First-principles data

PET-OMAD-S (machine-learned potential) predicts that Ru2P (Fm-3m) has a bulk modulus B of 228 GPa.

PET-OMAD-S (machine-learned potential) predicts that LiNiH₂ (P4/mmm, No. 123) has a bulk modulus B of 131 GPa.

GGA-PBEsol predicts that zinc-blende AlP (F-43m) (-1.2% biaxial strain in the (001) plane) has a bulk modulus B of 91 GPa. When unstrained AlP (F-43m) is measured, the bulk modulus is 95 GPa.

GGA-PBEsol gives BaMg₂Sb₂ (C2/m, No. 12) a bulk modulus B of 40 GPa.

GGA-PBEsol gives RuPtAgGa (F-43m, No. 216) a bulk modulus B of 208 GPa.

GGA-PBEsol gives KSbO3 (R-3) a bulk modulus B of 72 GPa.

GGA-PBEsol gives calcite-type magnesium carbonate a bulk modulus B of 114 GPa. In experiments on it, the bulk modulus is 102.8 GPa (magnesite, 298 K).

r²SCAN predicts that VZrC₂ (P-6m2, No. 187) has a bulk modulus B of 201 GPa.

GGA-PBEsol predicts that indium nitride (InN) (F-43m, No. 216) has a bulk modulus B of 135 GPa. Experimentally, InN (wurtzite, P63mc) has a bulk modulus of 125 GPa (X-ray diffraction).

GGA-PBEsol gives Na₃LiI₄ (Pm-3m, No. 221) a bulk modulus B of 18 GPa.

GGA-PBEsol predicts that collapsed tetragonal Ca122 has a bulk modulus B of 104 GPa.

PET-MAD-S 1.6 (machine-learned potential) gives W₂RuAl₅ (P4/mmm, No. 123) a bulk modulus B of 165 GPa.

DFT-LDA gives Cd3HgSe4 (P-43m) a bulk modulus B of 58 GPa.

PET-OMAD-S (machine-learned potential) gives magnesium germanium nitride (MgGeN₂) (P3m1, No. 156) a bulk modulus B of 136 GPa.

GGA-PBEsol predicts that ZnHgTe₂ (P-4m2, No. 115) has a bulk modulus B of 46 GPa.

GGA-PBEsol predicts that YRu₃B₂ (P6/mmm, No. 191) has a bulk modulus B of 242 GPa.

GGA-PBEsol gives SnSi₃ (P-4m2, No. 115) (-0.75% (001) biaxial strain) a bulk modulus B of 79 GPa.

PET-OMAD-S (machine-learned potential) predicts that Mg₆BiSb₃ (Cm, No. 8) has a bulk modulus B of 43 GPa.

GGA-PBEsol predicts that BaS3 (P-421m) has a bulk modulus B of 41 GPa.

r²SCAN predicts that Ta₂RuCu (I4/mmm, No. 139) has a bulk modulus B of 229 GPa.

GGA-PBEsol predicts that γ-molybdenum monocarbide (under 5 GPa pressure) has a bulk modulus B of 394 GPa.

GGA-PBEsol gives ferroelectric LiTaO3 (R3c) a bulk modulus B of 131 GPa. Experiment gives LiTaO3 (R3c) a bulk modulus of 126.36 GPa (trigonal, 298 K, adiabatic, Hill average of single-crystal elastic constants).

GGA-PBEsol gives HfSiC₂ (P3m1, No. 156) (-0.8% [1-100] uniaxial strain) a bulk modulus B of 173 GPa.

PET-OMAD-S (machine-learned potential) predicts that WZrTi₂N₂ (Amm2, No. 38) has a bulk modulus B of 222 GPa.